{"compound": "ordered Sc₀.₅In₀.₅N", "space_group": "R3̄m", "system": "under biaxial strain of +3.6% in the (0001) plane", "method": "PET-OMat-S (machine-learned potential)", "energy difference ΔE with respect to the unstrained lattice [meV/atom]": 37.73, "average in-plane normal stress (+ tensile, − compressive) [GPa]": 12.88}
{"compound": "α-GeTe", "space_group": "R3m", "system": "+3% biaxial strain in the (0001) plane", "method": "r²SCAN+rVV10", "energy difference ΔE with respect to the unstrained lattice [meV/atom]": 14.15, "average in-plane normal stress (+ tensile, − compressive) [GPa]": 2.712}
{"compound": "GeO₄Ti", "space_group": "Cmmm", "system": "under biaxial strain of -1% in the (100) plane", "method": "PET-MAD-S 1.6 (machine-learned potential)", "energy difference ΔE with respect to the unstrained lattice [meV/atom]": 3.867, "average in-plane normal stress (+ tensile, − compressive) [GPa]": -6.321}
{"compound": "Ag3Cu3Sn2", "space_group": "Pmm2", "system": "+1% biaxial strain in the (001) plane", "method": "LDA", "remark": "doubtful", "energy difference ΔE with respect to the unstrained lattice [meV/atom]": 1.272}
{"compound": "L12 FeNi₃", "space_group": "Pm3̄m", "system": "+2.4% biaxial strain in (001), no Poisson relaxation", "method": "CHGNet 0.3.0 (machine-learned potential)", "energy difference ΔE with respect to the unstrained lattice [meV/atom]": 9.678, "average in-plane normal stress (+ tensile, − compressive) [GPa]": 6.097}
{"compound": "In₂O₃", "space_group": "C2/m", "system": "under biaxial strain of +2% in the (100) plane", "method": "PET-OMAD-S+D3(BJ) (machine-learned potential)", "energy difference ΔE with respect to the unstrained lattice [meV/atom]": 7.734, "average in-plane normal stress (+ tensile, − compressive) [GPa]": 4.671}
{"compound": "BaFe₂O₆Pb", "space_group": "P4/mmm", "system": "under biaxial strain of -1.6% in the (001) plane", "method": "PBEsol", "remark": "doubtful", "energy difference ΔE with respect to the unstrained lattice [meV/atom]": 5.591}
{"compound": "Ba₃O₇Ti₂", "space_group": "Fmm2", "system": "+2% biaxial strain in (001), no Poisson relaxation", "method": "PET-MAD-S 1.6 (machine-learned potential)", "energy difference ΔE with respect to the unstrained lattice [meV/atom]": 9.086, "average in-plane normal stress (+ tensile, − compressive) [GPa]": 4.735}
{"compound": "Al₃N₈Ta₃", "space_group": "Pm", "system": "under biaxial strain of -1.5% in the (001) plane", "method": "PBEsol", "energy difference ΔE with respect to the unstrained lattice [meV/atom]": 4.444, "average in-plane normal stress (+ tensile, − compressive) [GPa]": -3.575}
{"compound": "CGeSi₂", "space_group": "Pmn2₁", "system": "+1.5% biaxial strain in (001), no Poisson relaxation", "method": "PBEsol", "remark": "doubtful", "energy difference ΔE with respect to the unstrained lattice [meV/atom]": 6.146}
{"compound": "ordered Ga₀.₅Al₀.₅P", "space_group": "P4̄m2", "system": "under biaxial strain of +1.2% in the (110) plane", "method": "GFN1-xTB (tight binding)", "energy difference ΔE with respect to the unstrained lattice [meV/atom]": 1.951, "average in-plane normal stress (+ tensile, − compressive) [GPa]": 1.192}
{"compound": "SnSi7C8", "space_group": "R3m", "system": "+4.5% shear strain between [11-20] and [1-100]", "method": "PET-MAD-S 1.6 (machine-learned potential)", "energy difference ΔE with respect to the unstrained lattice [meV/atom]": 11.88, "stress in shear [GPa]": 7.754}
{"compound": "Fe₁₂PdPt₃", "space_group": "I4/mmm", "system": "-1% uniaxial strain parallel to [001]", "method": "MACE-MPA-0 (machine-learned potential)", "energy difference ΔE with respect to the unstrained lattice [meV/atom]": 0.133, "σ (uniaxial, tension positive) [GPa]": -0.293}
{"compound": "FeMnNi", "space_group": "P3m1", "system": "-0.75% uniaxial strain parallel to [0001]", "method": "MEAM (force field)", "energy difference ΔE with respect to the unstrained lattice [meV/atom]": 0.424, "σ (uniaxial, tension positive) [GPa]": -1.542}
{"compound": "Al₂C₃Zr₅", "space_group": "R3̄m", "system": "+3% [112̄0] uniaxial strain, lateral dimensions fixed", "method": "PET-OMAD-S (machine-learned potential)", "energy difference ΔE with respect to the unstrained lattice [meV/atom]": 10.97, "σ (uniaxial, tension positive) [GPa]": 7.289}
{"compound": "Ruddlesden–Popper O₇Sr₃V₂", "space_group": "I4/mmm", "system": "+1% uniaxial strain parallel to [001]", "method": "PET-OMAD-S (machine-learned potential)", "energy difference ΔE with respect to the unstrained lattice [meV/atom]": 0.718, "σ (uniaxial, tension positive) [GPa]": 1.902}